Simulation summary

Task: estimate the ωB97M-V//ωB97X-D3(BJ) result for gaseous Sn(O2CH)⁻ (triplet, rearranged, anion of: (formato)tin) (remark: the singlet is spin-contaminated, so the true gap is probably about twice this).
Answer: electronic energy difference (singlet minus triplet) 0.18 eV

Q: What does r2SCAN-D4//ωB97X-D3(BJ) give for gaseous Se(OMe)⁺ (triplet, cation of: methoxoselenium) (remark: the singlet is spin-contaminated, so the true gap is probably about twice this)?
A: The electronic energy difference (singlet minus triplet) is 0.27 eV.